Simulation summary

At the r2SCAN with HSE06 band edges level, the Na_Ba defect in BaCO3 (Pmmn) (remark: further charges may be stable) shows a (−1/0) acceptor level above the valence band of 1.20 eV and a (−1/0) acceptor level below the conduction band of 5.27 eV.

According to DFT-HSE06, the V_Se defect in rock-salt PbSe (remark: further charges may be stable) has a (+1/+2) double donor level above the valence band of 0.72 eV, a (+1/+2) double donor level below the conduction band of 0.00 eV, a (0/+1) donor level above the valence band of 0.72 eV and a (0/+1) donor level below the conduction band of 0.00 eV.